Computed values

LuAlSn (space group P-6m2); PET-OMat-S (machine-learned potential); stiffness matrix element C11: 82.00 GPa; stiffness matrix element C12: 83.47 GPa; stiffness matrix element C13: 48.32 GPa; stiffness matrix element C33: 104.8 GPa; stiffness matrix element C44: 35.38 GPa
Pb3PtS7Te (space group R3m); PBEsol; stiffness matrix element C11: 52.47 GPa; stiffness matrix element C12: 26.60 GPa; stiffness matrix element C13: 18.18 GPa; stiffness matrix element C33: 32.80 GPa; stiffness matrix element C44: -0.27 GPa
CaSiP2 (space group I-42d); PBEsol (remark: doubtful: the cell is unstable against strain in DFT); stiffness matrix element C11: 150.1 GPa; stiffness matrix element C12: 59.15 GPa; stiffness matrix element C13: 40.24 GPa; stiffness matrix element C33: 50.62 GPa; stiffness matrix element C44: 22.31 GPa
KAuSi2 (space group P4/mmm); PBEsol (remark: doubtful: the cell is unstable against strain in DFT); stiffness matrix element C11: 13.30 GPa; stiffness matrix element C12: 6.34 GPa; stiffness matrix element C13: -0.63 GPa; stiffness matrix element C33: 221.5 GPa; stiffness matrix element C44: -10.74 GPa
BaSr3Cl4I4 (space group I4mm); PBEsol (remark: doubtful: the cell is unstable against strain in DFT); stiffness matrix element C11: 62.12 GPa; stiffness matrix element C12: 12.74 GPa; stiffness matrix element C13: 13.95 GPa; stiffness matrix element C33: 55.55 GPa; stiffness matrix element C44: 6.19 GPa
SbGa4As5 (space group R3m); PET-OMat-S (machine-learned potential); stiffness matrix element C11: 74.57 GPa; stiffness matrix element C12: 43.28 GPa; stiffness matrix element C13: 26.09 GPa; stiffness matrix element C33: 90.36 GPa; stiffness matrix element C44: -74.04 GPa
MoCu (space group P4/mmm); PET-OMAD-S (machine-learned potential); stiffness matrix element C11: 328.0 GPa; stiffness matrix element C12: 171.7 GPa; stiffness matrix element C13: 153.3 GPa; stiffness matrix element C33: 280.7 GPa; stiffness matrix element C44: 121.8 GPa
NbAgRu (space group P63/mmc); PBEsol (remark: doubtful: the cell is unstable against strain in DFT); stiffness matrix element C11: 194.0 GPa; stiffness matrix element C12: 329.7 GPa; stiffness matrix element C13: 110.7 GPa; stiffness matrix element C33: 396.8 GPa; stiffness matrix element C44: 15.68 GPa
RbLi2CuSe2 (space group I4mm); PET-MAD-S 1.6 (machine-learned potential); stiffness matrix element C11: 41.80 GPa; stiffness matrix element C12: 9.66 GPa; stiffness matrix element C13: 20.56 GPa; stiffness matrix element C33: 53.78 GPa; stiffness matrix element C44: -2.28 GPa
MoGeSi (space group P-62m); PET-OMat-S (machine-learned potential) (remark: doubtful: the cell is unstable against strain in DFT); stiffness matrix element C11: 200.5 GPa; stiffness matrix element C12: 187.2 GPa; stiffness matrix element C13: 90.96 GPa; stiffness matrix element C33: 220.0 GPa; stiffness matrix element C44: -144.0 GPa
WGeSi (space group P-62m); PET-OMat-S (machine-learned potential) (remark: doubtful: the cell is unstable against strain in DFT); stiffness matrix element C11: 229.7 GPa; stiffness matrix element C12: 176.4 GPa; stiffness matrix element C13: 99.09 GPa; stiffness matrix element C33: 230.2 GPa; stiffness matrix element C44: -124.6 GPa
Ti3Ru (space group Fm-3m); MACE-MPA-0 (machine-learned potential); stiffness matrix element C11: 234.8 GPa; stiffness matrix element C12: 101.6 GPa; stiffness matrix element C44: -4.79 GPa